Task: estimate the r2SCAN+U result for ZnNiPt2O6 (Cmmm) (T/K = 300).
Answer: median free path of the heat carriers 120 nm, median vg of heat-carrying phonons 3.3 km/s and median τph (heat carriers) 31 ps

Q: What does DFT (r2SCAN) give for CsBiO2 (C2/c)?
A: The nearest-neighbour Bi–O distance is 2.08 Å and the nearest-neighbour Cs–O distance is 3.00 Å.

Task: estimate the DFT (r2SCAN) result for CoRu3 (P-6m2) (T/K = 600) (remark: metallic, and in good metals electrons carry most of the heat; by PBEsol, their part is 75 W/(m K) at 300 K; the lattice part leaves out scattering by electrons, so may be too high).
Answer: κL along a 8.2 W/m·K, κ_lat (b axis) 8.2 W/m·K and κL,c 7.3 W/m·K

Task: estimate the r2SCAN+rVV10 result for ordered SrSe0.5S0.5 (R-3m) (T/K = 300).
Answer: κL along a 8.3 W/m·K, κ_lat (b axis) 8.3 W/m·K and κL,c 8.5 W/m·K

Q: What does r2SCAN+SOC give for CuBSeS (I2_12_12_1)?
A: The ni(900 K) is 1.8e+15 cm^-3.

Task: estimate the r2SCAN+rVV10 and r2SCAN result for C4H9NaO7 (P-1).
Answer: position of the strongest infrared absorption band 3438 1/cm, IR intensity of the most intense mode 2079 km/mol, summed IR intensity ΣI_IR 14685 km/mol and frequency of the highest polar LO mode 3663 1/cm

Q: What does DFT (r2SCAN) give for Sr4Sn4O11 (P1) (remark: signs depend on the cell's orientation)?
A: The EO coefficient r23 is 7.95 pm/V, the EO coefficient r13 is 5.26 pm/V, the EO coefficient r32 is 4.56 pm/V, the EO coefficient r31 is -3.67 pm/V, the EO coefficient r33 is 3.21 pm/V and the EO coefficient r63 is -1.47 pm/V.

Q: What does DFT (r2SCAN) give for ScInTeO6 (P-31c)?
A: The position of the strongest infrared absorption band is 445 1/cm, the IR intensity of the most intense mode is 1966 km/mol, the summed IR intensity ΣI_IR is 7343 km/mol and the frequency of the highest polar LO mode is 742 1/cm.

Q: What does r2SCAN+U give for CaLa2VO6 (P21/c) (remark: without LO-TO splitting)?
A: The top zone-centre optical mode is 675 1/cm.

Q: What does r2SCAN+U give for Rh2O3(II)-type Fe2O3 (Pbcn)?
A: The mean phonon frequency ⟨ω⟩ for Fe atoms is 241 1/cm and the mean phonon frequency ⟨ω⟩ for O atoms is 438 1/cm.

Q: What does DFT (r2SCAN) give for CuAuSn (I4/mmm) (remark: without LO-TO splitting)?
A: The top zone-centre optical mode is 172 1/cm.

Task: estimate the DFT (r2SCAN) result for BaGa2As2O7 (R32).
Answer: refractive index n⊥ for polarisation normal to c 1.774 and nc 1.684

Task: estimate the DFT (r2SCAN) result for KIO4 (I41/a) (at 300 K).
Answer: 100 × F_cubic/F_harmonic at classical thermal displacements 17, four-phonon scattering as a percentage of all scattering of heat-carrying phonons 11 and wave-like tunneling share of κL in percent 18

Q: What does HSE06+SOC give for p-type carriers in chalcopyrite-ordered In0.5Ga0.5As?
A: The maximum PF/τ at 300 K is 7.6 ×10¹⁰ W/(m K² s), the maximum PF/τ at 600 K is 28 ×10¹⁰ W/(m K² s) and the maximum PF/τ at 900 K is 55 ×10¹⁰ W/(m K² s).

Q: What does DFT (r2SCAN) give for Nb2GaC (R3m)?
A: The transition temperature Tc calculated with μ* set to 0.10 is 1.2 K and the transition temperature Tc calculated with μ* set to 0.16 is 0.21 K.

Task: estimate the r2SCAN+SOC result for p-type carriers in C4H8Li2O8 (P-1).
Answer: Seebeck coefficient α for a doping density of 1e+18/cm³ at 900 K 789 uV/K, Seebeck coefficient α for a doping density of 1e+19/cm³ at 900 K 590 uV/K, Seebeck coefficient α for a doping density of 1e+20/cm³ at 900 K 391 uV/K and Seebeck coefficient α for a doping density of 1e+21/cm³ at 900 K 188 uV/K

Q: What does r2SCAN+SOC give for holes in C2H10Ce2F10N2 (C2/c) (remark: The holes are so heavy that they may hop rather than move in bands, which the calculation assumes)?
A: The Seebeck coefficient α for a doping density of 1e+18/cm³ at 300 K is 762 uV/K, the Seebeck coefficient α for a doping density of 1e+19/cm³ at 300 K is 564 uV/K, the Seebeck coefficient α for a doping density of 1e+20/cm³ at 300 K is 366 uV/K and the Seebeck coefficient α for a doping density of 1e+21/cm³ at 300 K is 170 uV/K.

Task: estimate the r2SCAN+rVV10 result for CaY2Te4 (P2/m) (T/K = 600).
Answer: frequency ω at which the normalized cumulative κL of 100 nm grains reaches 50% 53 1/cm and frequency ω at which the normalized cumulative κL of 100 nm grains reaches 90% 120 1/cm

Q: What does DFT (r2SCAN) give for chalcopyrite ZnSiP2 (T/K = 300)?
A: The median free path of the heat carriers is 520 nm, the median vg of heat-carrying phonons is 3.6 km/s and the median τph (heat carriers) is 120 ps.

Q: What does r2SCAN+SOC give for HgAl2Se4 (Fd-3m) (remark: The undoped crystal's own electrons and holes change the coefficient by 10 μV/K or more up to 10¹⁸ per cm³ at 900 K, and the second set's often at heavier doping and lower temperature too. Those values hang on the gap, and on giving electrons and holes the same relaxation time. r2SCAN usually makes a gap too narrow. HSE06 gives these bands a gap of 1.27 eV)?
A: The Seebeck coefficient α at 600 K without doping is -521 uV/K and the Seebeck coefficient α at 900 K without doping is -338 uV/K.

Q: What does r2SCAN+rVV10 give for chalcopyrite MgGeSb2?
A: The Mg RMS displacement per axis at 0 K is 0.064 Å, the Ge RMS displacement per axis at 0 K is 0.045 Å and the Sb RMS displacement per axis at 0 K is 0.043 Å.

Q: What does r2SCAN+rVV10 give for CrSe2 (R3m) (T/K = 300)?
A: The wavenumber below which vibrational modes carry 50% of the heat current is 67 1/cm and the wavenumber below which vibrational modes carry 90% of the heat current is 114 1/cm.

Task: estimate the DFT (r2SCAN) result for ordered Ag2Se0.5S0.5 (P4mm) (remark: signs depend on the cell's orientation).
Answer: piezoelectric constant e15 -0.12 C/m², piezoelectric constant e31 0.03 C/m² and piezoelectric constant e33 0.05 C/m²

Q: What does r2SCAN+U give for Bi2NiZrO6 (P2_1/c)?
A: The phonon free energy Fph(50 K) is 51 meV per atom, the phonon free energy Fph(100 K) is 48 meV per atom, the phonon free energy Fph(200 K) is 35 meV per atom, the phonon free energy Fph(298 K) is 13 meV per atom, the phonon free energy Fph(600 K) is -94 meV per atom and the phonon free energy Fph(1000 K) is -292 meV per atom.